Computed values

We ran PBE0-D3(BJ) on gaseous CoBr3 and found that its energy of the broken-symmetry triplet relative to the quintet is 47.6 kJ/mol. When gaseous RuO is calculated with ωB97M(2)//PBE0-D3(BJ) (remark: spin-orbit coupling is treated only roughly), the energy of the broken-symmetry triplet relative to the quintet is 47.9 kJ/mol and the energy of the broken-symmetry singlet relative to the quintet is 68.1 kJ/mol. When gaseous RuCl2 is calculated with PBE0-D3(BJ) (remark: spin-orbit coupling is treated only roughly), the energy of the broken-symmetry triplet relative to the quintet is 76.2 kJ/mol.